Computed values

r²SCAN gives PdPt2B [Pnma] an enthalpy of formation of -0.2 eV atom⁻¹.